Simulation summary

La2Rh4FeBi3 (P-4m2)
functional: MACE-MPA-0 (machine-learned potential)
remark: not the ground state
bulk modulus K: 97 GPa

Mn2C (P63/mmc)
functional: DFT-r2SCAN
bulk modulus K: 340 GPa

AgCu2Sn4 (R-3m)
functional: DFT-r2SCAN
bulk modulus K: 74 GPa

Bi2OS2 (P4/nmm)
functional: vdW-DF-C09
bulk modulus K: 70 GPa

RuCo3Ni2 (Amm2)
functional: SevenNet-0 (machine-learned potential)
bulk modulus K: 183 GPa

NiCu2Sn4 (R-3m)
functional: PET-OMat-S (machine-learned potential)
bulk modulus K: 79 GPa

Na4Ga3Ge (Pmm2)
functional: SevenNet-0 (machine-learned potential)
bulk modulus K: 16 GPa

TaPtCu2 (Pmmn)
functional: SevenNet-l3i5 (machine-learned potential)
bulk modulus K: 186 GPa

Au4Cu3Li (I4/mmm)
functional: MACE-MPA-0 (machine-learned potential)
bulk modulus K: 108 GPa

Mg5Ag6Al (Immm), on the lattice of Mg5Ag6In
functional: DFT-PBEsol
bulk modulus K: 66 GPa

YHfGe (P4/nmm), on the lattice of YTiGe
functional: DFT-PBEsol
bulk modulus K: 126 GPa

VCuCd2 (P4/mmm)
functional: PET-OMat-S (machine-learned potential)
remark: not the ground state
bulk modulus K: 76 GPa